First-principles data

diamond cubic Si (space group No. 227), substitutional Co, charge -2, spin 3/2, about Td symmetry, nucleus: Co with 4 Si at 2.31 Å, part of the defect and with the most spin | HSE06 (remark: sensitive to the k-mesh) | spin density integrated over the atom's Voronoi cell: 2.341 electrons | local s-channel spin population (PAW-sphere projection): 0.014 electrons | l = 1 component of the spin population in the atom's PAW sphere: 0.107 electrons | d-projected spin magnetization within the atom's PAW sphere: 2.042 electrons